DFT results

## clean Si(001)-2×1, reaction Si3H8(g) → Si3H7* + H* (dissociative adsorption) at neighbouring atoms of two dimers in one row (bare Si and bare Si), 2.36 nm² cell
rev-vdW-DF2//r2SCAN+rVV10 results
remark: not checked against measurements; other bonds change too
energy of reaction, from isolated reactants to product: -3.50 eV

## clean TiN(100), MoCl5 adsorbed on a full inhibitor layer of pyrrole (bound by pyrrole → C4H4N* + ½ H2; 3.9 per nm²), 1.78 nm² cell
r2SCAN+rVV10 results
d_min(Mo_molecule–N_inhibitor): 2.32 angstrom
shortest chlorine–titanium distance, from the molecule to the surface: 2.39 angstrom
Mo height of the precursor above the pristine layer's top heavy atom: -0.4 angstrom
net Bader charge of the adsorbed molecule: -0.94 e

## an isolated pair of neutral Rb and Ag atoms, lowest electronic state found, spin-unrestricted
scalar-relativistic r2SCAN results
2M_S at R = 1.4 Å: 0.00
2M_S at R = 1.5 Å: 0.00
2M_S at R = 1.6 Å: 0.00
2M_S at R = 1.8 Å: 0.00
2M_S at R = 2 Å: 0.00
2M_S at R = 2.2 Å: 0.00

## Ge(100) 2×1 with both atoms of every dimer bearing one Br, etch step (*Ge)2(*GeBr)GeBr → the surface without it + GeBr2(g) (GeBr2 leaving, with its neighbour's Br), 1.28 nm² cell
rev-vdW-DF2//r2SCAN+rVV10 results
remark: r2SCAN+rVV10 missed its lab check on desorption; for the first to leave a perfect terrace
ΔE_rxn (to separated products): 2.75 eV
desorption energy of the gaseous reaction product: 0.78 eV

## gas-phase dissociative ionization e⁻ + Cu(nacnac)(NH3) → Cu(NH3) + nacnac⁺ (rearranged) + 2 e⁻, nacnac: N,N'-dimethyl-2,4-pentanediiminato
ωB97M-V//ωB97X-D3(BJ) results
remark: not checked against measurements
thermochemical threshold at 0 K: 8.12 eV

## zinc-blende-type Ga0.75Sc0.25N alloyed with Lu at a cation fraction of 12.5%, stress-free, one quasi-random Ga30Sc12Lu6N48 cell
r2SCAN+rVV10 results
remark: not checked against measurements
lattice constant a: 4.658 angstrom

## amorphous InGaZnO4 cooled from the melt at 270 K/ps, O atom (bonded to 2 In and 1 Zn; 2.71 Å from the defect) at an O vacancy holding one H (charge +1; as H on metal; the missing O was bonded to 1 Ga and 3 Zn; nearest metals Ga at 1.8 Å, Zn at 2.1 Å, Zn at 2.3 Å, Zn at 2.8 Å and Zn at 2.9 Å)
LAK on r2SCAN geometries results
remark: such values missed their lab check; a learned potential made the glass
C_Q (e²qQ/h) of ¹⁷O: 3.89 MHz

## one Nb atom on defect-free freestanding single-layer 1H-WSe2
RPBE on r2SCAN+rVV10 geometries results
remark: the same calculation in r2SCAN+rVV10 missed its lab check
transition-state energy for penetration relative to the free atom: -0.48 eV

## amorphous In-Ga-Zn oxide (In:Ga:Zn = 1:3:2), Zn atom (bonded to 4 O; 2.44 Å from the defect) at interstitial H (charge -1; as H on metal; nearest metals Zn at 1.7 Å, Zn at 1.7 Å, Zn at 2.4 Å, Zn at 3.1 Å and In at 3.1 Å)
DFT-r2SCAN results
remark: not checked against measurements; a learned potential made the glass; usually not the lowest form at this charge; without the cell's charged background, about 0.2 eV higher per unit of positive charge; with the core hole its sign may differ
Zn 1s binding energy shift in the initial-state approximation, relative to the Zn mean in the pristine film: 0.13 eV
Zn 1s BE shift (initial state only, same atom, defective minus pristine): 0.09 eV

## N(CH3)2 on Si-terminated Mo3Si(110)
rev-vdW-DF2 results
shortest interfacial N–Si bond, adsorbate N to surface Si: 1.86 angstrom
shortest interfacial N–Mo bond, adsorbate N to surface Mo: 2.39 angstrom
longest C-H bond length in the adsorbate: 1.10 angstrom
C-N bond length of the adsorbed species: 1.48 angstrom

## the gas-phase dissociation ZrClBr2⁺ → ZrClBr⁺ + Br
ωB97M-V//ωB97X-D3(BJ) results
remark: not checked against measurements
reaction energy for dissociation at 0 K: 3.88 eV

## TiO2 (anatase, 8 f.u. cell, 1 Hf in place of Ti), (101) film at 0% biaxial strain, space group P-42m, the ideal anatase cell's axes
PBEsol on r2SCAN+rVV10 geometries results
remark: this method missed its lab check
high-frequency dielectric constant along a: 6.50
ε^∞_bb: 6.50
c-axis electronic dielectric constant: 5.91

## O-adsorbed Al(111) (θ = 3.6 O/nm², initially adsorbate-free surface), 0.83 nm² cell
rev-vdW-DF2//r2SCAN+rVV10 results
remark: r2SCAN+rVV10 missed its lab check on level shifts
vacuum level relative to the Fermi level: 4.21 eV
work-function difference, modified minus unmodified surface: -0.03 eV

## the gas-phase dissociative ionization e⁻ + Y(MeCp) → Y + MeCp⁺ + 2 e⁻
CCSD(T)//ωB97X-D3(BJ) results
remark: not checked against measurements; a ground state's spin is unsure; an atom's spin-orbit lowering may be too small
thermochemical threshold at 0 K: 12.29 eV

## calcium fluoride (space group #225), C(i)
r2SCAN with HSE06 band edges results
remark: a lower state may be missing; the guest may have taken a host atom's site
maximum stable charge state, q_max: 4 e

## molybdenum disilicide (space group #139), free-standing 1.81 nm thick (110) film, 8 atomic layers, with 5.6 F atoms/nm² adsorbed in an ordered layer on the top face
PBEsol on rescaled r2SCAN geometries results
remark: this method missed its lab check on elements' work functions
mean work function φ (upper and lower surfaces): 4.90 eV

## bare W(110) slab, Mo(CO)6 adsorbed on a full inhibitor layer of benzotriazole (bound by benzotriazole → C6H5N3*; 2.0 per nm²), 1.48 nm² cell, gas at 10 Pa
transition-state theory on rev-vdW-DF2//r2SCAN+rVV10 results
remark: not checked against measurements; with estimated vibrations
log10 of the equilibrium fractional coverage of the molecular (non-dissociated) precursor state at 250 °C, ignoring its reactions: -10.9

## gas-phase reaction HfH4 + NH3 → HfH3(NH2) + H2
transition-state theory on CCSD(T)//PBE0-D3(BJ) results
remark: not checked against measurements; the reactants first form a complex; the barrier from the reactants' complex may be much higher
log10 k_eff (s⁻¹) per molecule at 100 Pa co-reactant pressure and 200 °C: 6.1
log10 k_eff (s⁻¹) per molecule at 100 Pa co-reactant pressure and 300 °C: 5.8
log10 k_eff (s⁻¹) per molecule at 100 Pa co-reactant pressure and 400 °C: 5.6

## the reaction HCN* → CH* + N* on Ru(0001) precovered with 5.9 N per nm², 1.02 nm² cell
optB88-vdW//rev-vdW-DF2 results
remark: the same calculation in rev-vdW-DF2 missed its lab check on clean surfaces' barriers; the barrier may be too high, as the path starts above the reactants' lowest state; any barrier to entering the layer is left out
transition-state energy relative to the gas-phase reactant: 0.16 eV

## the aqueous cleavage of the In-O bond of In(OH)2(H2O)-OZn(OH)(H2O)2 (a cluster model of an oxide of In, Ga, Zn or Sn, such as IGZO or ITO) by HCl, 3 further explicit waters, etchant at 1 mol/L, its parts already together, a path on which the metal first binds the new group
ωB97M-V/C-PCM//B3LYP-D4 results
remark: this method missed its lab check; the change with temperature is unreliable; the metal has fewer neighbors than in many solids, so may react far more easily than its film; the metal may hold too few waters; ωB97M-V's barriers on metals are below measured ones; forms with a further bridge, which can be much lower, were left out
per-bond log10 TST rate (rate in s⁻¹) for 1 M preassociated etchant at T = 80 °C: 7.6

## [ZrF(OH)2(H2O)4]+ in aqueous media, pentagonal bipyramidal, singlet
ωB97M-V/SMD//B3LYP-D4 with 12 explicit outer waters results
net intrinsic atomic orbital charge of the outer-sphere water molecules: 0.39 e

## α-Al2O3 (space group R-3c), Sr on Al's site, with the pure elements as reservoirs
DFT-HSE06 results
remark: a lower state may be missing; not checked against measurements
E_form (E_F at midgap): 4.58 eV
q minimizing the formation energy E_f(q) at E_F = E_g/2 above the VBM: -1 e
formation energy at the VBM for charge state +1: 6.30 eV
formation energy at the VBM for charge state 0: 7.36 eV
formation energy at the VBM for charge state -1: 8.63 eV

## monoclinic (P21/c) Hf0.5Zr0.5O2 with Sc on 6.25% of the cation sites and compensating vacancies on 1.56% of the O sites, clamped to the polar phase's (001) plane at -3% biaxial strain, in its own lowest orientation, one quasi-random Hf15Zr15Sc2O63 cell
HSE06 on r2SCAN+rVV10 geometries results
remark: not checked against measurements
computed E_gap (counting any defect levels): 5.19 eV

## amorphous Ga-Zn oxide (Ga:Zn = 1:5), O atom (bonded to 4 Zn; 2.83 Å from the defect) at an O vacancy holding one H (charge -1; as H on metal; the missing O was bonded to 4 Zn; nearest metals Zn at 1.8 Å, Zn at 1.8 Å, Zn at 2.2 Å, Zn at 2.7 Å and Zn at 3.3 Å)
LAK on r2SCAN geometries results
remark: such values missed their lab check; a learned potential made the glass; metals trap two of the electrons, and in HSE06 such forms are almost never as stable as charge +1; the sign means little, as η is near 1
C_Q (e²qQ/h) of ¹⁷O: -2.04 MHz